{"compound": "α-cristobalite SiO2(101) with 4.9 single silanols per nm²", "system": "reaction O-AlMe(OiPr)* + H2O2 → O-Al(OMe)(OiPr)* + H2O (oxidant's insertion; following O-H* + AlMe2(OiPr) → O-AlMe(OiPr)* + CH4; the grafted Al is bonded to one O and one OH of the surface), 1.63 nm² cell", "method": "HSE06-D3(BJ)//r2SCAN+rVV10 with a CCSD(T) cluster correction", "remark": "not checked against measurements", "energy change on reactant adsorption (adsorbed minus separated) [eV]": -0.81, "ΔE from infinitely separated reactants to infinitely separated products [eV]": -3.85, "pre-desorption reaction energy E_rxn (vs. separated reactants) [eV]": -4.32, "desorption energy of the gas-phase product [eV]": 0.47}
{"compound": "Al1 Cu3", "space_group": "Pmmn", "system": "free-standing (001) nanofilm (thickness 0.89 nm), 8-layer slab, symmetric Al/Cu termination with the cut plane 0.77 Å above the nearest Cu layer beneath it, a shorter than b", "method": "r2SCAN", "separation of atomic planes 1 and 2 from the top after relaxation [angstrom]": 0.593, "separation of atomic planes 2 and 3 from the top after relaxation [angstrom]": 1.572, "separation of atomic planes 3 and 4 from the top after relaxation [angstrom]": 0.686}
{"compound": "Mg/Sn co-doped zinc-blende AlN (8.33% Mg and 8.33% Sn, as fractions of cation sites)", "system": "zero pressure, one Al40Mg4Sn4N48 SQS", "method": "HSE06 on r2SCAN+rVV10 geometries", "remark": "this method missed its lab check", "theoretical energy band gap (counting any defect levels) [eV]": 3.5}
{"compound": "AlHF* → AlH* + F* on the Al-terminated Ni2Al3(10-11) surface", "method": "harmonic transition-state theory on rev-vdW-DF2", "remark": "this method missed its lab check on barriers", "log10 of the forward rate constant in s⁻¹ at 200 °C": 9.3, "log10 of the forward rate constant in s⁻¹ at 300 °C": 9.9, "log10 of the forward rate constant in s⁻¹ at 400 °C": 10.3, "log10 of the backward rate constant in site⁻¹ s⁻¹ at 300 °C and unit coverages": 8.4}
{"compound": "the first transition state in the aqueous cleavage of the Si-Si bond of SiH(NH2)2-SiH3 (a cluster model of silicon-rich nitride) by F⁻", "system": "3 further explicit waters, etchant at 1 mol/L, associative path; at this point: Si-F forms", "method": "B3LYP-D4/C-PCM", "internuclear distance of the scissile Si–Si bond to the leaving group [angstrom]": 2.343, "imaginary frequency (absolute value) [cm-1]": 103, "r(Si–F, forming) [angstrom]": 2.223, "attack angle relative to the bond to the leaving group [deg]": 77}
{"compound": "Si/Sn co-substituted Pca2₁ ZrO2 (Si on 3.12% of cation sites, Sn on 3.12% of cation sites)", "system": "σ = 0, Zr30SiSnO64 SQS (one configuration), homogeneous P reversal through Pbcm, O anions traversing the metal planes", "method": "r2SCAN+rVV10", "remark": "not checked against measurements", "ferroelectric switching barrier [meV per formula unit]": 145.1, "ΔE between final and initial polarization states, E_final − E_initial, with dopants kept on their original sites [meV per formula unit]": -3.2, "½ΔP on switching, c-axis component [μC/cm2]": 80.2}
{"compound": "C on O's site with added H near the interface of amorphous SiO2 on β-Ga2O3(-201)", "system": "at a depth of 3.2 Å inside the β-Ga2O3, measured from interface 1", "method": "HSE06", "remark": "one site in one model; includes a wider rearrangement of the stack; an unsure charge correction; not checked against measurements", "dissociation energy for release of a free H atom, defect charge q = +4 in both initial and final states [eV]": 0.64}
{"compound": "adsorbate-free W (110) facet", "system": "O atom (in OH; bonded to H, and to 2 W of the surface; donating an H bond to O) of reacted BuPO3H2 (split into C4H10O2P (on W) and OH (on W)), coverage 0.67 × 10¹⁴ cm⁻²", "method": "r2SCAN+rVV10", "remark": "other products may be lower", "length of the O–H bond [angstrom]": 0.98, "minimum adsorbate–substrate bond length d(O–W) [angstrom]": 2.11, "d_max(O–W) to the surface [angstrom]": 2.12, "H···O distance as donor D in D–H···O [angstrom]": 1.87, "height relative to the topmost heavy atom of the surface before adsorption [angstrom]": 1.6}
{"compound": "slab model of the tetragonal ZrO2 (101) surface (P42/nmc, free-standing, 6 cation layers)", "system": "3.6 × 3.6 × 5.2 Å cell setting, adsorbate-free, 2 Zr-site Sc dopant(s) and 1 vacant O site(s) per 45 Å² cell, dopants at mid-thickness", "method": "r2SCAN+rVV10", "remark": "not checked against measurements; the doped film is only metastable", "average bond-vector change from doping in the 1-from-surface cation layer, both-face mean [angstrom]": 0.21, "average bond-vector change from doping in the 2-from-surface cation layer, both-face mean [angstrom]": 0.28, "average bond-vector change from doping in the 3-from-surface cation layer, both-face mean [angstrom]": 0.22}
{"compound": "IrO(CH2CHCH2)* dissociation to Ir(CH2CHCH2)* + O* at the (100) surface of iridium", "method": "optB88-vdW//rev-vdW-DF2", "remark": "this method puts whole depositions too far uphill", "reaction energy with each species adsorbed separately [eV]": -0.12}
{"compound": "decomposition of adsorbed Mo(PF3)3 to adsorbed Mo(PF3)2 and PF3 over the Mo/N-terminated (001) surface of β-Mo2N", "method": "RPBE//rev-vdW-DF2", "remark": "an earlier saddle may be higher; further bonds break past the saddle", "E_TS − E_IS, with the adsorbed reactant as initial state [eV]": 0.71}
{"compound": "inward diffusion of H at the Pt(111) surface", "system": "the most weakly bound atom of an adsorbed layer of 10.6 H atoms/nm² (5 per cell), with the others left on the surface, from its most stable site up to 2.15 Å deep to that 2.15 to 4.3 Å deep, no tunneling", "method": "rev-vdW-DF2 + harmonic transition-state theory", "remark": "not checked against measurements", "decadic logarithm of the 200 °C rate coefficient in s⁻¹": 9.9, "decadic logarithm of the 300 °C rate coefficient in s⁻¹": 10.5, "decadic logarithm of the 400 °C rate coefficient in s⁻¹": 10.8}